First-principles data

We ran r²SCAN on Sr2PdSn6 (Cmce) and found that its shear modulus is 28 GPa and its Young's modulus is 72 GPa.

We ran r²SCAN on Sc2GeO5 (#15) and found that its shear modulus is 58 GPa and its Young's modulus is 151 GPa.